Formula & Symmetry & Case & Theory & Remark & Result \\
\hline
Si & Fd-3m & S_i at the 90° Shockley partial, Burgers vector 1/6⟨112⟩, line along ⟨110⟩, glide plane (111), core structure: glide set, with the single-period reconstruction, one defect per 15.4 Å of line & r²SCAN & - & d$_{NN}$(S) at the dislocation core, q = 0 2.11 Å; net atomic charge of S at the dislocation core from Löwdin population analysis, charge state 0 -0.22 e; separation between the most favourable binding site and the centre of the dislocation core in charge state 0 1.2 Å; percentage excess in Voronoi volume, in the pristine core, at its preferred site in charge state 0 1.2 % \\
wurtzite AlN & P63mc & Os on Al's site, net spin 2 μB at charge -1 and 3 μB at charge -2 & r²SCAN & the carrier changes its orbital on the way; one vibration describes it poorly; such barriers missed their lab check, and real ones can be far lower & classical electron trapping barrier from configuration-coordinate potential energy curves, defect charge -1 before capture 0.03 eV; nonradiative electron capture barrier in the Marcus approximation, charge state -1 before capture 0.00 eV; Marcus barrier for valence-band hole capture by the -2 charge state 1.76 eV \\
m-HfO$_{2}$ & - & barium at the hafnium position complexed with nitrogen at the oxygen position, charge -1, on the O site with 3 Hf at 2.04 to 2.14 Å, atom: Ba with 8 O at 2.38 to 3.33 Å and 1 N at 2.66 Å, part of the defect & r2SCAN ΔSCF & such values missed their lab check, which had only other elements & Ba 3d core-level binding energy shift relative to substitutional Ba on the Hf site in charge state -2 1.28 eV; initial-state component of the Ba 3d XPS chemical shift, referenced to barium substituting for hafnium in the -2 charge state 1.31 eV; Ba 3d XPS shift due to final-state effects (referenced to barium substituting for hafnium in the -2 charge state) -0.03 eV \\
alpha-quartz SiO2 & P3221 & P on Si's site next to Sn on Si's site, charge 0, spin 1/2, about C1 symmetry, nucleus: Si with 4 O at 1.59 to 1.63 Å, 3.34 Å from the atom with the most spin & DD-PBE0 on HSE06 geometries & - & Voronoi spin population of the atom 0.004 electrons \\
non-crystalline In–Ga–Zn oxide with [In]:[Ga]:[Zn] = 3:2:1 & - & O atom (bonded to 2 In and 2 Ga; 3.85 Å from the defect) at an O vacancy holding two H (charge 0; as two H on metals; the missing O was bonded to 3 In and 1 Ga; nearest metals In at 2.1 Å, Ga at 2.2 Å, In at 2.4 Å, In at 2.4 Å and Ga at 3.7 Å) & r²SCAN & not checked against measurements; a learned potential made the glass; with the core hole its sign may differ & initial-state contribution to the O 1s binding energy shift from the average over O atoms in the defect-free film 0.26 eV; defect-induced initial-state shift in the O 1s binding energy of the same atom 0.14 eV \\
non-crystalline In–Ga–Zn oxide with [In]:[Ga]:[Zn] = 1:1:2 & - & O atom (bonded to 2 In and 1 Zn; 2.79 Å from the defect) at an O vacancy (charge +2; the missing O was bonded to 1 In and 2 Ga; nearest metals Ga at 1.8 Å, In at 2.4 Å, Ga at 2.7 Å, Ga at 3.2 Å and In at 3.6 Å) & r²SCAN & not checked against measurements; a learned potential made the glass; without the cell's charged background, about 0.2 eV higher per unit of positive charge; with the core hole its sign may differ & initial-state contribution to the O 1s binding energy shift from the average over O atoms in the defect-free film -0.30 eV; defect-induced initial-state shift in the O 1s binding energy of the same atom 0.29 eV \\
Sb-doped Si$_{3}$Ge (P-4m2, 1.56% of Ge sites substituted, 1.9×10²⁰ cm⁻³) & - & ordered-alloy model without spin-orbit coupling, periodic arrangement of neutral dopant atoms, undoped bulk r2SCAN cell dimensions & LAK on r2SCAN geometries & not checked against measurements & no. of mobile electrons per dopant atom 1 \\
an adlayer of NH2 on Al-terminated Ni2Al3(10-11) & - & 1.21 nm² cell & rev-vdW-DF2 & - & φ (coverage 0.8 nm⁻²) 3.59 eV; average QTAIM (Bader) charge per adsorbate at 0.8 nm⁻² -0.87 e; φ (coverage 4.1 nm⁻²) 2.82 eV; average QTAIM (Bader) charge per adsorbate at 4.1 nm⁻² -0.89 e; φ (coverage 5.8 nm⁻²) 2.67 eV; average QTAIM (Bader) charge per adsorbate at 5.8 nm⁻² -0.89 e \\
GaN & - & calcium at the gallium position complexed with magnesium at the gallium position, charge 0, spin 1, about C1 symmetry, nucleus: Mg with 4 N at 2.00 to 2.09 Å, part of the defect, 2.09 Å from the atom with the most spin & HSE06 & - & C$_{Q}$(²⁵Mg) 11.3 MHz; EFG asymmetry (V$_{xx}$ − V$_{yy}$)/V$_{zz}$ 0.31; Voronoi spin population of the atom 0.001 electrons; l = 0 projected spin population in the atom's PAW sphere -0.002 electrons; site-projected net spin of p character (PAW sphere) -0.001 electrons; d contribution to the site's PAW-sphere spin magnetisation 0.002 electrons \\
aqueous Si-O scission with H$_{3}$PO$_{4}$ as the etching species (SiF$_{3}$-OSiH$_{3}$ cluster for SiO$_{2}$) & - & with 6 extra explicit water molecules and 1 M etchant, via an associative route & ωB97M-V/C-PCM//B3LYP-D4 & this method missed its lab check; the change with temperature is unreliable & log₁₀(k$_{TST}$/s⁻¹) per bond (80 °C, [etchant] = 1 M) 2.4; log₁₀(k$_{TST}$/s⁻¹) per bond (160 °C, [etchant] = 1 M) 2.3 \\
the reaction Ru(cyclo[CCHCHCHCHCH])* → Ru* + cyclo[CCHCHCHCHCH]* on Ru(10-11) & - & - & harmonic transition-state theory on rev-vdW-DF2 & this method missed its lab check on barriers; an adsorbate's ring lies on the surface, and has nearly left its metal & lg(k$_{fwd}$/s⁻¹) at 200 °C 8.5; lg(k$_{fwd}$/s⁻¹) at 300 °C 9.4; lg(k$_{fwd}$/s⁻¹) at 400 °C 9.9 \\
beta-Si$_{3}$N$_{4}$ & - & silicon antisite on the nitrogen site complexed with titanium at the silicon position, charge +1, on the N site with 3 Si at 1.73 Å, atom: N with 2 Si at 1.71 Å and 1 Ti at 1.86 Å, 1.9 Å from the defect & r2SCAN ΔSCF & such values missed their lab check & N 1s XPS chemical shift vs. the equivalent site in the defect-free crystal -0.14 eV; N 1s binding energy minus its site-averaged value in the defect-free lattice -0.04 eV; initial-state N 1s binding-energy shift with respect to the corresponding site in the pristine crystal 0.29 eV; final-state term of the N 1s CLS (referenced to the equivalent site in the defect-free bulk) -0.43 eV \\
bare Si$_{0.5}$Ge$_{0.5}$(100) in the p(2×2) buckled-dimer reconstruction & - & Si atom (bonded to 3 C and Cl) of intact adsorbed SiMe3Cl, at a coverage of 0.82/nm² & r2SCAN ΔSCF on r2SCAN+rVV10 geometries & its lab check passed, but had no case like this; one random arrangement of the alloy; at best metastable, as a reacted form is lower & BE(Si 2p3/2) relative to E$_{vac}$ of the surface prior to adsorption (single-line experimental calibration) 106.78 eV; Si 2p3/2 CLS relative to the substrate component 2.57 eV; initial-state contribution to the Si 2p3/2 core-level shift relative to the substrate peak 0.92 eV; final-state term of ΔE$_{B}$(Si 2p3/2) relative to the substrate peak 1.65 eV \\
hydroxylated α-Al2O3(0001), with 15.3 bridging OH per nm² & - & band of the umbrella of CH3 bonded to C (one mode per cell) at the reacting site after the step O-SiMe3* + ZnEt2 → O-ZnEt* + SiMe3Et (earlier: SiMe3(NMe2) binds at O-H and loses NMe2 as HNMe2), 1.4 nm² cell & PBEsol & not checked against measurements; another conformer than in r2SCAN+rVV10; the product may have lower forms & infrared intensity per cell for polarization perpendicular to the surface 1.1 km/mol \\
the third transition state in the aqueous cleavage of the Si-O bond of Si-OH at a corner of the cage Si4O6, whose other corners bear H (a cluster model of SiO2) by water (helped by H3PO4) & - & 3 further explicit waters, etchant at 1 mol/L, associative path; at this point: 2 H transfers & B3LYP-D4/C-PCM & - & silicon–oxygen separation along the bond to the leaving group 1.786 Å; magnitude of the imaginary wavenumber 518 cm⁻¹ \\
Mo(PF$_{3}$)$_{6}$* → Mo(PF$_{3}$)$_{5}$* + PF$_{3}$* on tetragonal MoSi$_{2}$(112) (Si-terminated) with 3.6 CH$_{3}$/nm² preadsorbed & - & periodic surface cell of 1.65 square nanometres & r2SCAN+rVV10//rev-vdW-DF2 & the same calculation in rev-vdW-DF2 missed its lab check on clean surfaces' barriers; the barrier may be too high, as the path starts above the reactants' lowest state; only an estimate, as no saddle converged & barrier height from the adsorbed reactant to the transition state 1.97 eV; transition-state energy relative to the gas-phase reactant 1.31 eV; ΔΔE_TS (covered − clean, each vs. gas phase) 0.47 eV \\
isolated Pt adatom on Mo(211) & - & - & r2SCAN+rVV10 & the program warned about an electronic state; the slab's magnetism may be an artefact & energy change for site exchange with a surface atom 0.730 eV \\
bare Ge(100) in the p(2×2) buckled-dimer reconstruction & - & C atom (bonded to 3 H and C; one of 3 alike) of intact adsorbed GaEt3, at a coverage of 0.78/nm² & HSE06 ΔSCF on r2SCAN+rVV10 geometries & its lab check passed, but had no case like this; at best metastable, as a reacted form is lower & BE(C 1s) relative to E$_{vac}$ of the surface prior to adsorption (single-line experimental calibration) 288.88 eV \\
TiAlN$_{2}$ & I4$_{1}$/amd & vacancy-mediated palladium diffusion, ordered-alloy cell, substitutional defect at N as a complex with a N monovacancy & RPBE on r2SCAN geometries & not checked against measurements; activation energies built on it missed their lab check & barrier to migration parallel to the (001) plane 3.30 eV; upper-bound activation energy for migration in three dimensions 3.53 eV; highest saddle-point energy for solute jumps, relative to the most stable solute–vacancy pair 1.30 eV \\
clean (100) surface of copper & - & surface Cu atom (bonded to 8 Cu, and to C of the adsorbate; 0.1 Å above the adsorbate-free surface's top heavy atom; one of 4 alike) beside intact adsorbed Mo(CO)6, at a coverage of 0.99/nm² & r2SCAN on r2SCAN+rVV10 geometries & at best metastable, as a reacted form is lower & Bader effective charge of copper in the ground state 0.09 e; final-state Bader charge of Cu, including the core-hole charge 0.54 e; difference between the highest and lowest initial-state Cu 2p3/2 shifts of like atoms 0.11 eV \\
aqueous conversion of [Sr(C4H5O6)(H2O)7]⁺ (dodecahedral, singlet, ligand bound by 1 carboxyl O, protonated at alcohol O ×2 and carboxyl O) to [Sr(C4H5O6)(H2O)6]⁺ (capped square antiprismatic, singlet, ligand bound by 2 alcohol OH and 1 carboxyl O, protonated at carboxyl O and coordinated alcohol O ×2) & - & balanced by liquid water; ligand, in any protonation state: L-tartrate & ωB97M-V/SMD//B3LYP-D4 with no outer waters & not checked against measurements & standard Gibbs energy change (ΔG°, 25 °C) 5.5 kJ/mol \\
4H-SiC & - & chlorine at the carbon position complexed with gallium at the silicon position, minimum-energy configuration at every charge state & r²SCAN & its two charges lie on unlike sites or axes; not checked against measurements & charge-state transition level (2+/+) referenced to the VBM 1.67 eV; pressure coefficient of the (+2/+1) transition level relative to the valence band maximum 7 meV/GPa; pressure coefficient of the energy separation from the (+2/+1) level up to the CBM -5 meV/GPa \\
amorphous indium gallium oxide with an atomic In:Ga ratio of 2:1 & - & In atom (bonded to 6 O at 2.05 to 2.32 Å), sample 4, generated by quenching, no defect introduced & r²SCAN & such values missed their lab check, which had only other elements; a learned potential made the glass & QCC C_Q for In-115 -195 MHz; electric-field-gradient (EFG) asymmetry η 0.63 \\
InGaZnO$_{4}$ (amorphous) & - & reaction Zn-O + CH3OH → Zn-OCH3 + H-O of one molecule with one Zn-O bond, at one 1.99 Å bond picked for a low product, with the attacked Zn bonded to 5 O, and the leaving O to 1 Ga, 2 Zn and 1 In at angles of 88°, 104° and 137° to the bond, before the molecule comes & r2SCAN+rVV10 & a learned potential made the glass & Bader charge on Zn at the site of attack 1.31 e; Bader charge q(O) of the leaving atom -1.28 e \\
PdSi & Pnma & isolated 0.61 nm thick (001) slab, 8 atomic layers thick, Si surface and Pd subsurface layers on each side, 0.73 Å apart before relaxation & PBEsol on rescaled r2SCAN geometries & not checked against measurements & E − E$_{bulk}$ per atom at 0 K 0.532 eV/atom; excess energy normalized by the nominal surface area at 0 K 1.79 J/m2 \\
Si–H oxidation reaction of SiF$_{3}$-H with the ClO⁻ ion in aqueous solution & - & microsolvated by 3 additional H2O, c(etchant) = 1 mol/L, oxidation in multiple steps & DLPNO-CCSD(T)/CBS//B3LYP-D4 plus ωB97M-V/SMD solvation & this method missed its lab check & relative free energy ΔG of the adduct IM1 at 25 °C (separated reactants taken as zero) -19.9 kJ/mol; Gibbs energy of the Si–O bond-forming transition state (TS2) at 25 °C measured from the reactants at infinite separation -3.0 kJ/mol; Gibbs free energy of the second intermediate (adduct) relative to the separated reactants at 25 °C -1.9 kJ/mol; Gibbs energy of the third transition state relative to the separated reactants (H-O forms, Si-H breaks and O-Cl breaks, 25 °C) 43.7 kJ/mol; ΔG$_{PC}$ relative to isolated reactants (T = 25 °C) -411.4 kJ/mol \\
freestanding (0001)-oriented film of wurtzite AlN (P63mc, 7 cation layers thick) & - & 2×2 supercell, 3 × (OH⁻ on the +P face, H⁺ on the −P face), 1 Lu_Al per 33 Å² cell in the outermost +P cation layer & r2SCAN+rVV10 & not checked against measurements; includes a lasting rearrangement of the host; sensitive to the arrangement of H; the k-mesh can miss a band edge; 4f levels left out & ionization potential of the positively poled surface 4.94 eV; ionisation energy at the polarisation's negative face 3.30 eV; electron affinity of the positive polar surface 2.42 eV; E$_{ea}$ (negatively polarised face) 0.79 eV; calculated E$_{gap}$ (counting any surface states) 2.52 eV \\
TS1 for HF cleavage of the Si-N bond in SiH(OH)$_{2}$-NHSiH$_{3}$, a Si3N4 cluster model, in the presence of H$_{3}$PO$_{4}$ in water & - & 3 further explicit waters, etchant at 1 mol/L, its parts already together, associative path; at this point: Si-F forms and 2 H transfers & B3LYP-D4/C-PCM & - & silicon–nitrogen separation along the bond to the leaving group 1.886 Å; magnitude of the imaginary wavenumber 193 cm⁻¹; Si-F distance (forming bond) 2.278 Å; forming bond–leaving group bond angle 174 deg \\